{"compound": "decomposition of adsorbed Mo(NH3)Cl5 to adsorbed MoCl5 and NH3 over the Mo/N-terminated (001) surface of β-Mo2N", "method": "r2SCAN+rVV10//rev-vdW-DF2", "remark": "this method puts whole depositions too far uphill; may include the slab's own magnetism; the program warned about an electronic state", "reaction energy (each species adsorbed separately) [eV]": -1.82}
{"compound": "bare amorphous InGaZnO4", "system": "reaction AlMe2* → AlMe* + Me* (further dissociation; following AlMe3 → AlMe2* + Me*; the grafted Al is bonded to two O of the surface), 1.16 nm² surface cell", "method": "rev-vdW-DF2//r2SCAN+rVV10", "remark": "not checked against measurements; one patch of a glass that a learned potential made", "reaction energy [eV]": -0.61}
{"compound": "bond-scission step acac(ad) → CH3C(O)CHC(CH2)O(ad) + H(ad) on the Rh(111) facet", "system": "acac: acetylacetonate", "method": "r2SCAN+rVV10//rev-vdW-DF2", "remark": "not checked against measurements; the slab's lower magnetic state isn't used", "reaction energy (each species adsorbed separately) [eV]": -0.41}
{"compound": "elementary step WOF* + * → WO* + F* on W(110)", "method": "r2SCAN+rVV10//rev-vdW-DF2", "remark": "this method puts whole depositions too far uphill", "reaction energy (each species adsorbed separately) [eV]": 1.09}
{"compound": "dissociation of adsorbed cyclo[C(CH3)CH2CH2CH2CH2] into cyclo[C(CH3)CH2CH2CH2CH]* and H* on Ir(111)", "method": "r2SCAN+rVV10//rev-vdW-DF2", "remark": "not checked against measurements", "reaction energy (each species adsorbed separately) [eV]": -0.49}
{"compound": "amorphous SiO2 with 4.1 OH per nm²", "system": "reaction OH* + PhSH → SPh* + H2O (PhSH = benzenethiol), 1.45 nm² cell", "method": "optB88-vdW//r2SCAN+rVV10", "remark": "not checked against measurements; one patch of a glass that a learned potential made; the slab has a lower form", "reaction energy (from the separated reactants to the adsorbed products) [eV]": -0.17, "reaction energy (from the separated reactants to the separated products) [eV]": 0.11, "desorption energy of the gaseous product [eV]": 0.28}
{"compound": "the reaction cyclo[CH(SiI)CHCHCHCH]* → cyclo[CH(Si)CHCHCHCH]* + I* on Si-terminated C54-TiSi2(111)", "method": "rev-vdW-DF2", "remark": "not checked against measurements", "reaction energy (each species adsorbed separately) [eV]": -0.18}
{"compound": "reaction Ni(iPr-amd)* + H* → Ni* + HiPr-amd* on Ni-terminated δ-Ni2Si(100) (axes b < a < c)", "system": "HiPr-amd: N,N'-diisopropylacetamidine, iPr-amd: N,N'-diisopropylacetamidinate", "method": "RPBE//rev-vdW-DF2", "remark": "this method puts whole depositions too far uphill", "reaction energy (each species adsorbed separately) [eV]": -0.45}
{"compound": "the reaction O2* → 2 O* on Ru(10-15) precovered with 5.9 C2H5 per nm²", "system": "1.35 nm² cell", "method": "optB88-vdW//rev-vdW-DF2", "remark": "not checked against measurements; it may split as it lands; the layer rearranges into a lower form than its reference; the layer has a lower arrangement that the search missed; the search may have missed a lower arrangement of the layer", "reaction energy (each species adsorbed separately) [eV]": -3.49}
{"compound": "elementary step CH3C* + * → CH3* + C* on Ni(111)", "method": "r2SCAN+rVV10//rev-vdW-DF2", "remark": "not checked against measurements", "reaction energy (each species adsorbed separately) [eV]": 0.86}
{"compound": "borosilicate glass with four B to 15 Si (modelled as Si30B8O72)", "system": "reaction B-O + H2O → B-OH + H-O of one molecule with one B-O bond, at one 1.36 Å bond picked for a low transition state, with the attacked B bonded to 3 O, and the leaving O to 1 B and 1 Si at an angle of 141° to the bond", "method": "r2SCAN on r2SCAN+rVV10 geometries", "remark": "the same calculation in r2SCAN+rVV10 missed its lab check on reaction energies; the glass is a bond-switching model", "reaction energy (from the free gas and the empty glass, negative if favourable) [eV]": -0.40}
{"compound": "hydroxylated α-Al2O3(0001), with 15.3 bridging OH per nm²", "system": "reaction O-AlMe2* + O3 → O-AlMe(OOOMe)* (oxidant's insertion; following O-H* + AlMe3 → O-AlMe2* + CH4; the grafted Al is bonded to one O and one OH of the surface), 1.37 nm² cell", "method": "rev-vdW-DF2//r2SCAN+rVV10", "remark": "not checked against measurements", "reaction energy (from the separated reactants to the product) [eV]": -3.25, "reaction energy (from the separated reactants to the product, at the best site found) [eV]": -3.54}
{"compound": "elementary step MoOBr3* + * → MoBr3* + O* on Mo(321)", "method": "rev-vdW-DF2", "remark": "this method puts whole depositions too far uphill", "reaction energy (each species adsorbed separately) [eV]": 0.55}
{"compound": "(110) RuAl with 1.0 Cl nm⁻² on its terrace", "system": "etch step *AlCl2 + *Cl → AlCl3(g) (the Al is an adatom, and takes Cl from the terrace), 1.00 nm² surface cell", "method": "RPBE//r2SCAN+rVV10", "remark": "not checked against measurements; its electronic state is in doubt; r2SCAN+rVV10's magnetism here may be an artefact", "reaction energy (to the separated products) [eV]": 1.23, "reaction energy (to the adsorbed products, before desorption) [eV]": 0.08, "desorption energy of the gaseous product [eV]": 1.15}
{"compound": "SiFCH3* dissociation into CH3* and SiF* on the Co/Si-terminated CoSi(100) surface", "method": "RPBE//rev-vdW-DF2", "remark": "not checked against measurements", "reaction energy (each species adsorbed separately) [eV]": 0.58}
{"compound": "elementary step CF3C(O)CC(O)O* + * → CF2C(O)CC(O)O* + F* on Cu(111)", "method": "r2SCAN+rVV10//rev-vdW-DF2", "remark": "not checked against measurements", "reaction energy (each species adsorbed separately) [eV]": 0.55}